{"compound": "(0001)-oriented α-gallium(III) oxide surface", "system": "9.0 Å thick", "method": "CHGNet 0.3.0+D3(BJ) (machine-learned potential)", "surface energy [J/m2]": 0.90}
{"compound": "(11-20)-oriented Al₂PAs surface", "space_group": "R3m", "system": "7.9 Å thick", "method": "PBE+D3(BJ)", "remark": "doubtful: it includes the strain energy of another functional's geometry", "surface energy [J/m2]": 1.03}
{"compound": "Al2S3", "space_group": "R-3c", "system": "(0001) surface, 5.4 Å film", "method": "r2SCAN", "remark": "doubtful: it includes the strain energy of another functional's geometry", "surface energy [J/m2]": 0.48}
{"compound": "InGaNSb", "space_group": "P3m1", "system": "(11-20) surface, 7.8 Å film", "method": "r2SCAN", "remark": "doubtful: it includes the strain energy of another functional's geometry", "surface energy [J/m2]": 0.18}
{"compound": "Zr6CN5", "space_group": "C2/m", "system": "(100) surface, 9.8 Å film", "method": "SevenNet-0 (machine-learned potential)", "surface energy [J/m2]": 2.03}
{"compound": "(010)-oriented TaNb surface", "space_group": "Cmmm", "system": "18.5 Å thick", "method": "r2SCAN", "surface energy [J/m2]": 2.39}
{"compound": "(100)-oriented Cd₄HgTe₅ surface", "space_group": "I-4", "system": "5.1 Å thick", "method": "PET-MAD-S 1.6 (machine-learned potential)", "surface energy [J/m2]": 0.40}
{"compound": "(010)-oriented TiCoSi surface", "space_group": "Pnma", "system": "5.5 Å thick", "method": "PET-MAD-S 1.6 (machine-learned potential)", "surface energy [J/m2]": 2.74}
{"compound": "(100)-oriented Ti₂SiGe surface", "space_group": "C2/m", "system": "6.6 Å thick", "method": "PBE", "surface energy [J/m2]": 1.01}
{"compound": "Ga4AlP4As", "space_group": "Imm2", "system": "(100) surface, 7.8 Å film", "method": "PBE+D3(BJ)", "remark": "doubtful: it includes the strain energy of another functional's geometry", "surface energy [J/m2]": 1.01}
{"compound": "InGa3As3Sb", "space_group": "Cm", "system": "(010) surface, 10.4 Å film", "method": "r2SCAN", "remark": "doubtful: it includes the strain energy of another functional's geometry", "surface energy [J/m2]": 0.56}
{"compound": "(10-10)-oriented Mn₃Ir surface", "space_group": "P6₃/mmc", "system": "8.8 Å thick", "method": "LDA", "remark": "doubtful: it includes the strain energy of another functional's geometry", "surface energy [J/m2]": 3.67}
{"compound": "magnesium oxide (MgO)", "space_group": "Fm-3m", "system": "(001) slab, 12.6 Å thick", "method": "r2SCAN", "surface energy [J/m2]": 1.10, "experiment": "surface energy 1.15 J/m² (rock-salt, (001) face)"}
{"compound": "(11-20)-oriented InGaSb₂ surface", "space_group": "P3m1", "system": "8.9 Å thick", "method": "PBE", "remark": "doubtful: it includes the strain energy of another functional's geometry", "surface energy [J/m2]": 0.32}
{"compound": "(010)-oriented MnP-type chromium arsenide surface", "system": "7.2 Å thick", "method": "PET-OMat-S (machine-learned potential)", "surface energy [J/m2]": 1.27}
{"compound": "(001)-oriented alpha-tellurium dioxide surface", "system": "5.6 Å thick", "method": "PBEsol", "surface energy [J/m2]": 0.98}
{"compound": "(001)-oriented fcc gold surface", "system": "10.2 Å thick", "method": "EAM (force field)", "surface energy [J/m2]": 1.30, "experiment": "Au (Fm-3m): mean surface energy 1.41 J/m² (near melting point)"}
{"compound": "(110)-oriented rock-salt cesium fluoride surface", "system": "8.5 Å thick", "method": "RPBE", "remark": "doubtful: it includes the strain energy of another functional's geometry", "surface energy [J/m2]": 0.14}
{"compound": "aluminum antimonide (AlSb)", "space_group": "I-4m2", "system": "(100) slab, 10.9 Å thick", "method": "PBE", "surface energy [J/m2]": 0.37}
{"compound": "(11-20)-oriented L11 PtCo surface", "system": "5.4 Å thick", "method": "MEAM (force field)", "surface energy [J/m2]": 2.31}
{"compound": "(10-10)-oriented InAlN₂ surface", "space_group": "R-3m", "system": "5.4 Å thick", "method": "rev-vdW-DF2", "remark": "doubtful: it includes the strain energy of another functional's geometry", "surface energy [J/m2]": 1.93}
{"compound": "(110)-oriented Heusler MnCo₂Si surface", "system": "5.9 Å thick", "method": "PBEsol", "surface energy [J/m2]": 2.48}
{"compound": "layered LiMoO2", "space_group": "R-3m", "system": "(11-20) surface, 4.1 Å film", "method": "PBEsol", "surface energy [J/m2]": 1.94}
{"compound": "(11-20)-oriented YAl₂Ge₂ surface", "space_group": "P-3m1", "system": "4.2 Å thick", "method": "LDA", "remark": "doubtful: it includes the strain energy of another functional's geometry", "surface energy [J/m2]": 1.15}